First-principles data

the reaction Ru(Me-amd)2(CO)2* + H* → Ru(Me-amd)(CO)2* + HMe-amd* on Ru(10-11) (HMe-amd: N,N'-dimethylacetamidine, Me-amd: N,N'-dimethylacetamidinate) was studied in harmonic transition-state theory on RPBE//rev-vdW-DF2 (remark: the saddle is only one stage's, and another may be higher; DFT didn't follow the whole path), where its lg(kf/s⁻¹) at 200 °C, site-normalised, unit coverages equals -1.6, its lg(kf/s⁻¹) at 300 °C, site-normalised, unit coverages equals 1.1, its lg(kf/s⁻¹) at 400 °C, site-normalised, unit coverages equals 3.0 and its base-10 logarithm of the per-site reverse rate constant in s⁻¹ at 300 °C and unit coverages equals -7.4.
the decomposition of chemisorbed or physisorbed CH3CH2CHC to surface-bound CH3CHCHC and H on Al/Ir-terminated IrAl(110) was studied in harmonic transition-state theory on RPBE//rev-vdW-DF2, where its 200 °C forward rate constant, log10(k/s⁻¹) equals 5.8, its 300 °C forward rate constant, log10(k/s⁻¹) equals 7.0, its 400 °C forward rate constant, log10(k/s⁻¹) equals 7.8 and its base-10 logarithm of the per-site reverse rate constant in s⁻¹ at 300 °C and unit coverages equals 10.1.
Within harmonic transition-state theory on rev-vdW-DF2, the reaction CH3N(CH2)CH3* → CH3N(CH)CH3* + H* on Co(0001) (remark: this method missed its lab check on barriers) is found to have a 200 °C forward rate constant, log10(k/s⁻¹) of 8.7, a 300 °C forward rate constant, log10(k/s⁻¹) of 9.5, a 400 °C forward rate constant, log10(k/s⁻¹) of 10.1 and a base-10 logarithm of the per-site reverse rate constant in s⁻¹ at 300 °C and unit coverages of 8.0.
Within harmonic transition-state theory on r²SCAN+rVV10//rev-vdW-DF2, the reaction CH4* → CH3* + H* on Hf/N-terminated HfN(100) (remark: the same calculation in rev-vdW-DF2 missed its lab check on barriers; the program warned about an electronic state) is found to have a 200 °C forward rate constant, log10(k/s⁻¹) of -0.3, a 300 °C forward rate constant, log10(k/s⁻¹) of 1.7, a 400 °C forward rate constant, log10(k/s⁻¹) of 3.2 and a base-10 logarithm of the per-site reverse rate constant in s⁻¹ at 300 °C and unit coverages of -3.5.
I abstraction from SiI2N(C(CH3)(NCH3))(CH3)* by the Si-terminated CoSi2(111) surface to give SiIN(C(CH3)(NCH3))(CH3)* and I* was studied in harmonic transition-state theory on r²SCAN+rVV10//rev-vdW-DF2 (remark: the same calculation in rev-vdW-DF2 missed its lab check on barriers), where its 200 °C forward rate constant, log10(k/s⁻¹) equals 11.0, its 300 °C forward rate constant, log10(k/s⁻¹) equals 11.3, its 400 °C forward rate constant, log10(k/s⁻¹) equals 11.5 and its base-10 logarithm of the per-site reverse rate constant in s⁻¹ at 300 °C and unit coverages equals 6.2.
the bond scission of adsorbed BH2F that gives BHF* and H* on molybdenum (111) was studied in harmonic transition-state theory on optB88-vdW//rev-vdW-DF2 (remark: the same calculation in rev-vdW-DF2 missed its lab check on barriers), where its 200 °C forward rate constant, log10(k/s⁻¹) equals 11.2, its 300 °C forward rate constant, log10(k/s⁻¹) equals 11.6, its 400 °C forward rate constant, log10(k/s⁻¹) equals 11.9, its base-10 logarithm of the per-site reverse rate constant in s⁻¹ at 300 °C and unit coverages equals 9.2 and its base-10 logarithm of the reactive sticking coefficient at 300 °C equals 0.0.
Within harmonic transition-state theory on optB88-vdW//rev-vdW-DF2, the bond scission of adsorbed SiHF3 that gives SiF3* and H* on iridium (111) (remark: the same calculation in rev-vdW-DF2 missed its lab check on barriers; the path may rise further; it probably has a faster way to split; only an estimate, as no saddle converged) is found to have a 200 °C forward rate constant, log10(k/s⁻¹) of 12.1, a 300 °C forward rate constant, log10(k/s⁻¹) of 12.1, a 400 °C forward rate constant, log10(k/s⁻¹) of 12.2, a base-10 logarithm of the per-site reverse rate constant in s⁻¹ at 300 °C and unit coverages of 0.3 and a base-10 logarithm of the reactive sticking coefficient at 300 °C of -0.7.
the surface step MoO(OH)* + H* ⟶ MoO* + H2O* on Mo3Si(110) terminated by Si was studied in harmonic transition-state theory on rev-vdW-DF2 (remark: this method missed its lab check on barriers; the saddle is only one stage's, and another may be higher; DFT didn't follow the whole path), where its lg(kf/s⁻¹) at 200 °C, site-normalised, unit coverages equals 2.3, its lg(kf/s⁻¹) at 300 °C, site-normalised, unit coverages equals 4.3, its lg(kf/s⁻¹) at 400 °C, site-normalised, unit coverages equals 5.7 and its base-10 logarithm of the per-site reverse rate constant in s⁻¹ at 300 °C and unit coverages equals 10.7.
Within harmonic transition-state theory on rev-vdW-DF2, the reaction ScBr* → Sc* + Br* on Al/Sc-terminated Al3Sc(111) precovered with 12.1 N per nm² (periodic surface cell of 1.16 square nanometres) (remark: this method missed its lab check on clean surfaces' barriers; the surface itself rearranges; the layer rearranges into a higher form than its reference, and a lower one may exist; the layer has a lower arrangement that the search missed; the barrier may be too high, as the path starts above the reactants' lowest state; the saddle has no imaginary mode on a rigid slab; may include a further rebuilding of the surface) is found to have a 200 °C forward rate constant, log10(k/s⁻¹) of 2.4, a 300 °C forward rate constant, log10(k/s⁻¹) of 4.1 and a 400 °C forward rate constant, log10(k/s⁻¹) of 5.3.
the reaction CHCHC* → CCHC* + H* on Si-terminated TiSi(210) (axes b < c < a) was studied in harmonic transition-state theory on RPBE//rev-vdW-DF2, where its 200 °C forward rate constant, log10(k/s⁻¹) equals 2.7, its 300 °C forward rate constant, log10(k/s⁻¹) equals 4.6, its 400 °C forward rate constant, log10(k/s⁻¹) equals 5.9 and its base-10 logarithm of the per-site reverse rate constant in s⁻¹ at 300 °C and unit coverages equals 8.2.
bond scission in Ta(NH2)I* to give TaI* and NH2* on the N-terminated ε-TaN(10-11) slab was studied in harmonic transition-state theory on RPBE//rev-vdW-DF2, where its 200 °C forward rate constant, log10(k/s⁻¹) equals 5.8, its 300 °C forward rate constant, log10(k/s⁻¹) equals 7.1, its 400 °C forward rate constant, log10(k/s⁻¹) equals 7.9 and its base-10 logarithm of the per-site reverse rate constant in s⁻¹ at 300 °C and unit coverages equals 6.7.
the elementary step CH3OH* + * → CH3* + OH* on Al-terminated Al3Ti(110) was studied in harmonic transition-state theory on RPBE//rev-vdW-DF2, where its 200 °C forward rate constant, log10(k/s⁻¹) equals 2.3, its 300 °C forward rate constant, log10(k/s⁻¹) equals 4.3, its 400 °C forward rate constant, log10(k/s⁻¹) equals 5.7, its base-10 logarithm of the per-site reverse rate constant in s⁻¹ at 300 °C and unit coverages equals -7.6 and its base-10 logarithm of the reactive sticking coefficient at 300 °C equals -10.0.
the reaction cyclo[CH(SiCl)CHCHCHCH]* → cyclo[CH(Si)CHCHCHCH]* + Cl* on Si-terminated hexagonal MoSi2(10-11) was studied in harmonic transition-state theory on r²SCAN+rVV10//rev-vdW-DF2 (remark: the same calculation in rev-vdW-DF2 missed its lab check on barriers), where its 200 °C forward rate constant, log10(k/s⁻¹) equals 8.7, its 300 °C forward rate constant, log10(k/s⁻¹) equals 9.4, its 400 °C forward rate constant, log10(k/s⁻¹) equals 9.8 and its base-10 logarithm of the per-site reverse rate constant in s⁻¹ at 300 °C and unit coverages equals 4.4.
Within harmonic transition-state theory on rev-vdW-DF2, the surface step NH3* + F* ⟶ NH2* + HF* on NiSi2(111) terminated by Si (remark: this method missed its lab check on barriers; no saddle was found on the path) is found to have a lg(kf/s⁻¹) at 200 °C, site-normalised, unit coverages of 1.5, a lg(kf/s⁻¹) at 300 °C, site-normalised, unit coverages of 3.9 and a lg(kf/s⁻¹) at 400 °C, site-normalised, unit coverages of 5.7.
Within harmonic transition-state theory on optB88-vdW//rev-vdW-DF2, the reaction AlH(CH3)2* → AlH(CH3)* + CH3* on Al/Ni-terminated NiAl(110) precovered with 8.5 CO per nm² (periodic surface cell of 0.94 square nanometres) (remark: the same calculation in rev-vdW-DF2 missed its lab check on clean surfaces' barriers) is found to have a 200 °C forward rate constant, log10(k/s⁻¹) of 6.3, a 300 °C forward rate constant, log10(k/s⁻¹) of 7.4 and a 400 °C forward rate constant, log10(k/s⁻¹) of 8.1.
Within harmonic transition-state theory on RPBE//rev-vdW-DF2, dissociation of adsorbed CH2NH into CH2N* and H* on Al-terminated RuAl(100) is found to have a 200 °C forward rate constant, log10(k/s⁻¹) of -3.3, a 300 °C forward rate constant, log10(k/s⁻¹) of -0.4, a 400 °C forward rate constant, log10(k/s⁻¹) of 1.7, a base-10 logarithm of the per-site reverse rate constant in s⁻¹ at 300 °C and unit coverages of -0.9 and a base-10 logarithm of the reactive sticking coefficient at 300 °C of -8.1.
AlFI3(ads) → AlFI2(ads) + I(ads) on Al-terminated γ-TiAl(110) was studied in harmonic transition-state theory on rev-vdW-DF2 (remark: this method missed its lab check on barriers), where its 200 °C forward rate constant, log10(k/s⁻¹) equals 7.5, its 300 °C forward rate constant, log10(k/s⁻¹) equals 8.4, its 400 °C forward rate constant, log10(k/s⁻¹) equals 9.0 and its base-10 logarithm of the per-site reverse rate constant in s⁻¹ at 300 °C and unit coverages equals 2.4.
the reaction SiH2F* → SiHF* + H* on Si-terminated TaSi2(10-12) was studied in harmonic transition-state theory on r²SCAN+rVV10//rev-vdW-DF2 (remark: the same calculation in rev-vdW-DF2 missed its lab check on barriers; the surface itself rearranges), where its 200 °C forward rate constant, log10(k/s⁻¹) equals 10.8, its 300 °C forward rate constant, log10(k/s⁻¹) equals 11.1, its 400 °C forward rate constant, log10(k/s⁻¹) equals 11.4 and its base-10 logarithm of the per-site reverse rate constant in s⁻¹ at 300 °C and unit coverages equals 7.7.
dissociation of adsorbed CH2CHCHC into CHCHCHC* and H* on Si-terminated NbSi2(10-12) was studied in harmonic transition-state theory on optB88-vdW//rev-vdW-DF2 (remark: the same calculation in rev-vdW-DF2 missed its lab check on barriers), where its 200 °C forward rate constant, log10(k/s⁻¹) equals 6.3, its 300 °C forward rate constant, log10(k/s⁻¹) equals 7.5, its 400 °C forward rate constant, log10(k/s⁻¹) equals 8.4 and its base-10 logarithm of the per-site reverse rate constant in s⁻¹ at 300 °C and unit coverages equals 3.4.
the reaction SiH2Br* → SiH2* + Br* on Si-terminated ZrSi2(021) (axes c < a < b) was studied in harmonic transition-state theory on rev-vdW-DF2 (remark: this method missed its lab check on barriers), where its 200 °C forward rate constant, log10(k/s⁻¹) equals 9.1, its 300 °C forward rate constant, log10(k/s⁻¹) equals 9.8, its 400 °C forward rate constant, log10(k/s⁻¹) equals 10.2 and its base-10 logarithm of the per-site reverse rate constant in s⁻¹ at 300 °C and unit coverages equals 3.7.
Within harmonic transition-state theory on RPBE//rev-vdW-DF2, the reaction Ti(N(CH3)2)N* + H* → TiN* + HN(CH3)2* on N/Ti-terminated TiN(100) (remark: the saddle is only one stage's, and another may be higher; DFT didn't follow the whole path) is found to have a lg(kf/s⁻¹) at 200 °C, site-normalised, unit coverages of 1.0, a lg(kf/s⁻¹) at 300 °C, site-normalised, unit coverages of 3.2, a lg(kf/s⁻¹) at 400 °C, site-normalised, unit coverages of 4.6 and a base-10 logarithm of the per-site reverse rate constant in s⁻¹ at 300 °C and unit coverages of 8.7.
Within harmonic transition-state theory on RPBE//rev-vdW-DF2, the reaction Al(C2H5)(acac)* → Al(C2H5)* + acac* on Al/Rh-terminated RhAl(110) (acac: acetylacetonate) (remark: the surface itself rearranges; DFT didn't follow the whole path) is found to have a 200 °C forward rate constant, log10(k/s⁻¹) of 1.8, a 300 °C forward rate constant, log10(k/s⁻¹) of 3.8, a 400 °C forward rate constant, log10(k/s⁻¹) of 5.3 and a base-10 logarithm of the per-site reverse rate constant in s⁻¹ at 300 °C and unit coverages of 7.3.
Within harmonic transition-state theory on rev-vdW-DF2, the reaction CHCHCHCCH* → CHCHCH* + CHC* on Si-terminated IrSi(011) (axes b < a < c) (remark: this method missed its lab check on barriers) is found to have a 200 °C forward rate constant, log10(k/s⁻¹) of 0.2, a 300 °C forward rate constant, log10(k/s⁻¹) of 2.6, a 400 °C forward rate constant, log10(k/s⁻¹) of 4.2 and a base-10 logarithm of the per-site reverse rate constant in s⁻¹ at 300 °C and unit coverages of 5.4.
the surface step CCCHCCHO* + O* → CCCHCCO* + OH* on the (111) face of copper was studied in harmonic transition-state theory on optB88-vdW//rev-vdW-DF2 (remark: the same calculation in rev-vdW-DF2 missed its lab check on barriers), where its lg(kf/s⁻¹) at 200 °C, site-normalised, unit coverages equals 1.2, its lg(kf/s⁻¹) at 300 °C, site-normalised, unit coverages equals 3.4, its lg(kf/s⁻¹) at 400 °C, site-normalised, unit coverages equals 5.0 and its base-10 logarithm of the per-site reverse rate constant in s⁻¹ at 300 °C and unit coverages equals 1.9.
the reaction CNH2* → CNH* + H* on Rh(111) was studied in harmonic transition-state theory on RPBE//rev-vdW-DF2, where its 200 °C forward rate constant, log10(k/s⁻¹) equals -2.1, its 300 °C forward rate constant, log10(k/s⁻¹) equals 0.4, its 400 °C forward rate constant, log10(k/s⁻¹) equals 2.2 and its base-10 logarithm of the per-site reverse rate constant in s⁻¹ at 300 °C and unit coverages equals 2.4.
the reaction HiPr-amd* → iPr-amd* + H* on Co/Si-terminated CoSi(100) (HiPr-amd: N,N'-diisopropylacetamidine, iPr-amd: N,N'-diisopropylacetamidinate) was studied in harmonic transition-state theory on RPBE//rev-vdW-DF2 (remark: the reactant is unbound in this method, so this means little), where its 200 °C forward rate constant, log10(k/s⁻¹) equals 10.4, its 300 °C forward rate constant, log10(k/s⁻¹) equals 11.0 and its 400 °C forward rate constant, log10(k/s⁻¹) equals 11.5.
SiF3CH3(ads) → CH3(ads) + SiF3(ads) on W(110) was studied in harmonic transition-state theory on rev-vdW-DF2 (remark: this method missed its lab check on barriers; DFT didn't follow the whole path), where its 200 °C forward rate constant, log10(k/s⁻¹) equals 5.5, its 300 °C forward rate constant, log10(k/s⁻¹) equals 6.4, its 400 °C forward rate constant, log10(k/s⁻¹) equals 7.0, its base-10 logarithm of the per-site reverse rate constant in s⁻¹ at 300 °C and unit coverages equals -2.4 and its base-10 logarithm of the reactive sticking coefficient at 300 °C equals -6.7.
Within harmonic transition-state theory on RPBE//rev-vdW-DF2, the reaction CH3OH* → CH3* + OH* on Al-terminated θ-CuAl2(001) is found to have a 200 °C forward rate constant, log10(k/s⁻¹) of 4.7, a 300 °C forward rate constant, log10(k/s⁻¹) of 6.4, a 400 °C forward rate constant, log10(k/s⁻¹) of 7.7, a base-10 logarithm of the per-site reverse rate constant in s⁻¹ at 300 °C and unit coverages of -9.2 and a base-10 logarithm of the reactive sticking coefficient at 300 °C of -7.3.
Within harmonic transition-state theory on optB88-vdW//rev-vdW-DF2, the dissociation of Mo(NH2)Cl4* into MoCl4* and NH2* on Mo/N-terminated β-Mo2N(001) (remark: the same calculation in rev-vdW-DF2 missed its lab check on barriers) is found to have a 200 °C forward rate constant, log10(k/s⁻¹) of 4.4, a 300 °C forward rate constant, log10(k/s⁻¹) of 5.9, a 400 °C forward rate constant, log10(k/s⁻¹) of 7.0 and a base-10 logarithm of the per-site reverse rate constant in s⁻¹ at 300 °C and unit coverages of 2.2.
Within harmonic transition-state theory on optB88-vdW//rev-vdW-DF2, the reaction CHOH* → CH* + OH* on Al/Co-terminated CoAl(110) (remark: the same calculation in rev-vdW-DF2 missed its lab check on barriers) is found to have a 200 °C forward rate constant, log10(k/s⁻¹) of 13.0, a 300 °C forward rate constant, log10(k/s⁻¹) of 13.1, a 400 °C forward rate constant, log10(k/s⁻¹) of 13.1 and a base-10 logarithm of the per-site reverse rate constant in s⁻¹ at 300 °C and unit coverages of 1.9.
Within harmonic transition-state theory on optB88-vdW//rev-vdW-DF2, the elementary step CH2CHCH* → C2H2* + CH2* on Ni-terminated δ-phase Ni2Si(100) (b < a < c setting) (remark: the same calculation in rev-vdW-DF2 missed its lab check on barriers; the surface itself rearranges) is found to have a 200 °C forward rate constant, log10(k/s⁻¹) of 0.1, a 300 °C forward rate constant, log10(k/s⁻¹) of 2.3, a 400 °C forward rate constant, log10(k/s⁻¹) of 3.8 and a base-10 logarithm of the per-site reverse rate constant in s⁻¹ at 300 °C and unit coverages of 7.0.